## Al2Ti in Cmmm, with the a axis shorter than b
r2SCAN meta-GGA results
remark: not checked against measurements
share of the projected density of states at the Fermi level (Ti s orbitals): 2 %
share of the projected density of states at the Fermi level (Ti p orbitals): 1 %
share of the projected density of states at the Fermi level (Ti d orbitals): 73 %
share of the projected density of states at the Fermi level (Al s orbitals): 3 %
share of the projected density of states at the Fermi level (Al p orbitals): 19 %
share of the projected density of states at the Fermi level (Al d orbitals): 2 %

## Li2MgIn in Fm-3m
r2SCAN meta-GGA results
remark: not checked against measurements
share of the projected density of states at the Fermi level (Li s orbitals): 4 %
share of the projected density of states at the Fermi level (Li p orbitals): 8 %
share of the projected density of states at the Fermi level (Mg s orbitals): 8 %
share of the projected density of states at the Fermi level (Mg p orbitals): 6 %
share of the projected density of states at the Fermi level (In s orbitals): 4 %
share of the projected density of states at the Fermi level (In p orbitals): 70 %